Computed values

Calculations on BaLaO [#129] with r2SCAN (remark: the magnetic order is undecided) yield a magnetic moment of 0.2 μB/atom.

Calculations on Cu₅Ge₃ [#193] with r2SCAN+rVV10 yield a magnetic moment of 0.0 μB/atom.

With r2SCAN, we obtain for Ra₃Ir₂O₉ [#167] a magnetic moment of 0.0 μB/atom.

Calculations on Sr₃GaGe₃ [#44] with r2SCAN yield a magnetic moment of 0.0 μB/atom.

Calculations on In₄Sb₂S₉ [#11] with r2SCAN yield a magnetic moment of 0.0 μB/atom.

Calculations on La₄Zn₃O₉ [#62] with r2SCAN0 yield a magnetic moment of 0.0 μB/atom.

With r2SCAN, we obtain for Zn₂PtO₄ [#74] a magnetic moment of 0.0 μB/atom.

Calculations on Pd₅Ge [#12] with r2SCAN yield a magnetic moment of 0.0 μB/atom.